{"formula": "Sc3RhGa3Si2", "sg": "P31m", "case": "Zr substituting for Sc, 1 in 9", "xc": "HSE", "mean density of states in a window of roughly ±0.4 eV centred on EF [states/eV per atom]": 0.261}
{"formula": "hexagonal Sn₂RhHf₆", "sg": "P6̄2m", "case": "Sc_Hf (13-fold site), substituted fraction x = 1/18", "xc": "r2SCAN+rVV10", "mean density of states in a window of roughly ±0.4 eV centred on EF [states/eV per atom]": 0.755}
{"formula": "tetragonal Cu₃Pd₄As", "sg": "I4/mmm", "xc": "HSE", "mean density of states in a window of roughly ±0.4 eV centred on EF [states/eV per atom]": 0.291}
{"formula": "tetragonal AlAg₄Mg₃", "sg": "I4/mmm", "xc": "r2SCAN+SOC", "mean density of states in a window of roughly ±0.4 eV centred on EF [states/eV per atom]": 0.225}
{"formula": "orthorhombic CuBa₂O₃", "sg": "Immm", "case": "Ta_Cu, substituted fraction x = 1/5", "xc": "HSE", "mean density of states in a window of roughly ±0.4 eV centred on EF [states/eV per atom]": 0.114}
{"formula": "L21 AlCo₂Ta", "case": "Re_Ta, substituted fraction x = 1/8", "xc": "AM05", "mean density of states in a window of roughly ±0.4 eV centred on EF [states/eV per atom]": 0.720, "spin polarisation near the Fermi level [%]": -15.75, "total spin moment ms of the cell [μB]": 15.32, "largest atomic spin magnetic moment [μB]": 0.993}
{"formula": "tetragonal Pt₁₂CrTi₃", "sg": "P4/mmm", "case": "Hf_Ti (site 2 of 2), substituted fraction x = 1/6", "xc": "r²SCAN", "mean density of states in a window of roughly ±0.4 eV centred on EF [states/eV per atom]": 0.560, "spin polarisation near the Fermi level [%]": 30.63, "total spin moment ms of the cell [μB]": 7.143, "largest atomic spin magnetic moment [μB]": 3.530}
{"formula": "triclinic MoHf₃C₄", "sg": "P1̄", "xc": "r2SCAN+SOC", "mean density of states in a window of roughly ±0.4 eV centred on EF [states/eV per atom]": 0.312}
{"formula": "tetragonal PtLa₄", "sg": "I4/m", "case": "neutral V_La, 25-atom simulation cell", "xc": "GGA-PBEsol", "mean density of states in a window of roughly ±0.4 eV centred on EF [states/eV per atom]": 1.273}
{"formula": "tetragonal GaFe₂CrC", "sg": "P4/mmm", "case": "neutral Fe_Cr, 30-atom simulation cell", "xc": "r²SCAN", "mean density of states in a window of roughly ±0.4 eV centred on EF [states/eV per atom]": 0.675, "spin polarisation near the Fermi level [%]": -32.20, "total spin moment ms of the cell [μB]": 38.8, "largest atomic spin magnetic moment [μB]": 2.255}
{"formula": "Sr5As3", "sg": "P63/mcm", "case": "La substituting for Sr (14-fold site), 1 in 30", "xc": "SOGGA", "mean density of states in a window of roughly ±0.4 eV centred on EF [states/eV per atom]": 0.319}
{"formula": "trigonal molybdenum phosphide", "sg": "P3m1", "case": "Cu_Mo, substituted fraction x = 1/18", "xc": "r2SCAN+SOC", "mean density of states in a window of roughly ±0.4 eV centred on EF [states/eV per atom]": 0.366}
{"formula": "CuSe", "sg": "Cmcm", "case": "P substituting for Se (4-fold site), 1 in 18", "xc": "HSE12s", "mean density of states in a window of roughly ±0.4 eV centred on EF [states/eV per atom]": 0.281}
{"formula": "trigonal In₅AgNi₂Pd₂", "sg": "P3m1", "xc": "r2SCAN+rVV10", "mean density of states in a window of roughly ±0.4 eV centred on EF [states/eV per atom]": 0.403}
{"formula": "tetragonal Al₂Zn₂Ca", "sg": "I4/mmm", "xc": "optB88-vdW", "mean density of states in a window of roughly ±0.4 eV centred on EF [states/eV per atom]": 0.350}
{"formula": "tetragonal Ga₂ScY₂", "sg": "P4/mbm", "xc": "r²SCAN", "mean density of states in a window of roughly ±0.4 eV centred on EF [states/eV per atom]": 0.878}
{"formula": "orthorhombic Pt₄ZrHfSc₂La₂", "sg": "C222", "xc": "vdW-DF-cx", "mean density of states in a window of roughly ±0.4 eV centred on EF [states/eV per atom]": 0.831}
{"formula": "PdAu6", "sg": "P4/mmm", "case": "neutral Pd interstitial, 28-atom cell", "xc": "r2SCAN+D3(BJ)-ATM", "mean density of states in a window of roughly ±0.4 eV centred on EF [states/eV per atom]": 0.290}
{"formula": "tetragonal GaTi₅Si₂", "sg": "I4/mcm", "case": "neutral V_Ti (14-fold site), 32-atom simulation cell", "xc": "r²SCAN", "mean density of states in a window of roughly ±0.4 eV centred on EF [states/eV per atom]": 0.971}
{"formula": "orthorhombic SnNiFeO₄", "sg": "Imma", "case": "Cu_Fe, substituted fraction x = 1/4", "xc": "r²SCAN", "remark": "doubtful: the average over energy may be far from the value at the Fermi level itself, and can even change the other way", "mean density of states in a window of roughly ±0.4 eV centred on EF [states/eV per atom]": 0.307}
{"formula": "Mg5Ta3N8", "sg": "R-3m", "case": "neutral Mg vacancy (site 2 of 3), 32-atom cell", "xc": "SCAN+rVV10", "mean density of states in a window of roughly ±0.4 eV centred on EF [states/eV per atom]": 0.001}
{"formula": "monoclinic RhCu₂Se₄", "sg": "P2/m", "case": "neutral Nᵢ, 28-atom simulation cell", "xc": "r2SCAN+D3(BJ)", "mean density of states in a window of roughly ±0.4 eV centred on EF [states/eV per atom]": 0.360}
{"formula": "Mg2TiGa", "sg": "P4/mmm", "xc": "optB88-vdW", "mean density of states in a window of roughly ±0.4 eV centred on EF [states/eV per atom]": 0.568}
{"formula": "Hf2TiNbSi8", "sg": "Pm", "case": "Ta substituting for Hf (site 1 of 2), 1 in 4", "xc": "HSE", "mean density of states in a window of roughly ±0.4 eV centred on EF [states/eV per atom]": 0.301}